Computed values

monoclinic LaYTl2S4 (space group #10), neutral La-on-Tl antisite defect (La_Tl) (site 1 of 2), 32-atom cell, from the pure elements by DFT (LDA) (remark: doubtful: it includes the strain energy of another functional's geometry) => defect formation enthalpy ΔHf -1.10 eV
rhombohedral InAlSe2 (space group #160) by DFT-PBEsol => lowest q = 0 optical phonon frequency ν_opt (minus sign if imaginary) 43.12 cm-1
orthorhombic AgCu2GaS4 (space group #31), neutral Ag-on-Ga antisite defect (Ag_Ga), 32-atom cell by optB88-vdW => electronic DOS in a window of about ±0.4 eV centered on the Fermi energy 0.671 states/eV per atom
tetragonal Ta2Si (space group #140), substitutional Pt on the Si site (Pt_Si), 1 in 8 by DFT-HSE06 => energy of substitution 0.28 eV
tetragonal Ru2NiCuAl4 (space group #107), (100) slab, 8.0 Å film by r2SCAN+rVV10 => WF 4.98 eV
Ni2GeO4 (space group Fd-3m) by DFT-HSE06 => a-axis lattice constant 8.230 Å [experiment: a = 8.221 Å (spinel)]
monoclinic Cu6Zn5Ge (space group #10), substitutional Co on the Cu site (Co_Cu) (next to 4 Cu, 2 Ge and 6 Zn), 1 in 12 by DFT-r2SCAN (remark: doubtful: the cells may differ in a second way, such as a distortion that only some of them made, so their differences needn't come from the stated change) => electronic DOS in a window of about ±0.4 eV centered on the Fermi energy 0.270 states/eV per atom
monoclinic Ba2Ag2Al2GaSn3 (space group #5) by DFT-r2SCAN => ρ 6.183 g/cm3, average distance from each atom to its closest neighbor 2.880 Å, a-axis lattice constant 6.705 Å, unit-cell parameter b 11.58 Å, cell length c 6.713 Å, angle between the a and c axes of the conventional cell 90.95 °
monoclinic Y11ScPd2Ni2 (space group #6), far pair by DFT-PBEsol => defect pairing energy (negative when pairing is favourable) -0.079 eV
tetragonal Rh4Ni2In2BC (space group #139) by LAK (remark: doubtful: it includes the strain energy of another functional's geometry) => enthalpy of mixing ΔH_mix from the P4/mmm end members Rh2NiInB and Rh2NiInC -3.209 meV atom⁻¹
Rh4CoAl5 (space group P4/mmm), (101) surface, 11.6 Å film by DFT (LDA) => net spin moment 0.00 Bohr magnetons per atom
tetragonal Hf3Ge2 (space group #127), substitutional Co on the Hf site (Co_Hf) (6-fold site), 16.7% Co by MN15-L => electronic DOS in a window of about ±0.4 eV centered on the Fermi energy 0.547 states/eV per atom